Calculated properties

Bi<sub>5</sub>Se<sub>8</sub> (F-43m) by hybrid DFT (HSE06) => density of states within about 0.4 eV of the Fermi energy 0.247 states/eV per atom
BaRh<sub>2</sub>Zn (R3m), neutral Vac<sub>Zn</sub>, 32-atom supercell, referenced to the pure elements by PET-OMat-S (machine-learned potential) => formation enthalpy 2.0 eV
InGa<sub>2</sub>AlAs<sub>4</sub> (Pmm2), neutral Vac<sub>As</sub> (next to 2 Al and 2 In), 32-atom supercell by PBEsol+D3(BJ) (remark: doubtful: the moment doesn't fit the electron count, so bands are partly filled on this k-mesh) => M<sub>tot</sub> per cell 0.675 μB, max. atomic spin moment m<sub>s</sub> 0.041 μB
ω-titanium by hybrid DFT (HSE06) => density of states within about 0.4 eV of the Fermi energy 0.633 states/eV per atom
CaPtAs (P-6m2), (11-20)-oriented surface, 8.4 Å thin film by DFT (r2SCAN) => work function 4.1 eV
TaVSn<sub>2</sub>Se<sub>8</sub> (P-1) by PET-OMat-S (machine-learned potential) (remark: doubtful: it includes the strain energy of another functional's geometry) => mixing enthalpy with respect to C2/m TaSnSe<sub>4</sub> and C2/m VSnSe<sub>4</sub> -1.471 meV per atom
Rb<sub>2</sub>CaZn<sub>2</sub>Se<sub>2</sub>S<sub>2</sub> (Cm) by DFT (PBEsol) => static relative permittivity 10
IrAl<sub>2</sub> (P-62m), (10-10)-oriented surface, 6.1 Å thin film by DFT (r2SCAN) => work function 4.7 eV
Rb2ScInCl6 (R-3) by r2SCAN0 => theoretical largest spacing between adjacent energy levels near the Fermi level 4.986 eV, theoretical gap between the highest occupied and lowest unoccupied levels 4.986 eV
Sr4Ag (I4/m), (001) surface, 6.0 Å film by DFT (PBEsol) => work function 2.8 eV
Ta<sub>2</sub>AsP (Cm) by DFT (r2SCAN) => density 11.72 g/cm^3, mean nearest-neighbor separation 2.555 Å, lattice constant a 12.06 Å, unit-cell edge length b 3.379 Å, lattice parameter c 6.782 Å, lattice parameter β (conventional cell) 106.5 °
TiW<sub>2</sub> (I4/mmm) by hybrid DFT (HSE06) => density of states within about 0.2 eV of the Fermi energy 0.816 states/eV per atom, average Fermi velocity 4.914 10⁵ m/s
Pd<sub>8</sub>Cu<sub>3</sub> (C2/m), (100)-oriented surface, 8.3 Å thin film by MEAM (force field) => surface formation energy 1.7 J m-2
MgScRhPd (F-43m), (110)-oriented surface, 8.9 Å thin film by BLYP (remark: doubtful) => density of states within about 0.2 eV of the Fermi energy 0.490 states/eV per atom
HfZrAu10Ag4 (Cmmm) by DFT (PBEsol) => density of states within about 0.4 eV of the Fermi energy 0.365 states/eV per atom, mixing enthalpy with respect to I4/mmm ZrAu<sub>5</sub>Ag<sub>2</sub> and I4/mmm HfAu<sub>5</sub>Ag<sub>2</sub> 0.130 meV per atom
Ti<sub>2</sub>GeO<sub>6</sub> (C2/c), (001)-oriented surface, 10.1 Å thin film by hybrid DFT (HSE06) => theoretical band gap 4.6 eV